Simulation summary

At the r2SCAN+rVV10 level, the reaction Zr-O + NH3 → Zr-NH2 + H-O of one molecule with one Zr-O bond in amorphous Zr2Al2O7 (at one 2.17 Å bond picked as typical, with the attacked Zr bonded to 8 O, and the leaving O to 1 Al and 2 Zr at angles of 97° and 112° to the bond, at the transition state) (remark: a learned potential made the glass; other bonds change too; the attacked bond doesn't fully break) shows a ν<sub>imag</sub> (rest of the glass frozen) of 421 1/cm, an interatomic distance from the attacked Zr center to the leaving-group O of 2.73 Å, a distance between the attacked Zr and the N of the molecule of 2.16 Å, a N(molecule)–H(transferred) distance of 1.80 Å and a r(leaving O···transferred H) of 0.97 Å.
According to r2SCAN with semicore states, an O atom (bonded to 2 Ga and 1 Zn at 1.83 to 2.01 Å) in amorphous Ga-Zn oxide (Ga:Zn = 1:5) (defect-free, quenched sample 3) (remark: such values missed their lab check; a learned potential made the glass) has a ¹⁷O quadrupolar coupling constant C_Q of 5.12 MHz.
According to ωB97X-D3(BJ), the product complex of the gas-phase ligand exchange Co(acac)2 + SiCl4 → Co(acac)Cl + SiCl3OC(CH3)(CHC(CH3)(O)) (quartet; acac: acetylacetonate) has a S − ΣS(free reactants) at 298 K, 1 bar of -165.8 J/(mol K), a Co–Cl bond length (additional bond between the reactants) of 2.39 Å, a Mayer bond order of the extra cobalt–chlorine bond connecting the two reactant fragments of 0.44, a total Hirshfeld charge of the reactant 1 fragment of 0.29 e and a net spin population (α − β) on the first reactant moiety of 2.85.
At the harmonic transition-state theory on optB88-vdW//rev-vdW-DF2 level, the reaction Cu(P(CH3)3)(Cp)* → Cu(cyclo[CCHCHCHCH])(P(CH3)3)* + H* on Al-terminated θ-CuAl2(001) precovered with 2.7 CH3CH(CH2)CH3 per nm² (1.83 nm² cell) (remark: the same calculation in rev-vdW-DF2 missed its lab check on clean surfaces' barriers; the surface itself rearranges; a bond is so stretched that an adsorbate may be little more than its pieces; the layer rearranges into a higher form than its reference, and a lower one may exist; the barrier may be far too high, as the path may not begin at the reactant's lowest pose; the search may have missed a lower arrangement of the layer; may be too fast, as any rise to the separated fragments isn't counted) shows a log10 k<sub>fwd</sub> (s⁻¹) at 200 °C of 6.5, a log10 k<sub>fwd</sub> (s⁻¹) at 300 °C of 8.0 and a log10 k<sub>fwd</sub> (s⁻¹) at 400 °C of 9.0.
According to LDA, (V + N)-doped rutile TiO<sub>2</sub> (16-f.u. cell, 1 Ti replaced with V, 1 O replaced with N) (clamped single-domain crystal at 0 K, lowest-energy atomic arrangement found, optimized at zero stress, space group Cm, referred to ideal rutile axes a ≤ b) (remark: the same calculation in r2SCAN+rVV10 missed its lab check; the cell is polar, so this may be a frozen ferroelectric's response; undoped rutile TiO2 comes out much too soft) has an isotropic average of the static dielectric tensor of 185, a static κ along the a axis of 151, a b-axis static dielectric constant of 151 and a static dielectric constant along c of 253.
According to optB86b-vdW on r2SCAN geometries, Mn migration by the vacancy mechanism in Ni3Si (Pm-3m) (on Ni's site, paired with a vacancy of Ni) (remark: not checked against measurements; an upper bound; activation energies built on it missed their lab check) has a migration energy for three-dimensional diffusion of 1.01 eV and an energy of the highest solute–vacancy exchange transition state above the lowest-energy solute–vacancy pair of 0.71 eV.
According to TASK, interstitial H near the interface of orthorhombic HfO2(100) on amorphous Al2O3 (3.5 Å into the amorphous Al2O3 from interface 1, bonded to 1 O at charge +1, bonded to 2 Al at charge -1) (remark: one site in one model; a metastable level in HSE06; its depth differs with its charge; the same calculation in HSE06 missed its lab check) has a (+1/0) charge transition level above the VBM of orthorhombic HfO<sub>2</sub> of 5.30 eV.
At the HSE06-D3//r2SCAN+rVV10 level, Hf(NEtMe)4 adsorbed on GaN(0001), with OH on three in four of the top Ga atoms and H2O on the rest (molecular adsorption, coverage 0.95 nm⁻²) (remark: not checked against measurements; the slab has an unscreened polarization field; the surface is metastable, as it has a lower form) shows an adsorption energy, negative when adsorption is favourable of -0.88 eV.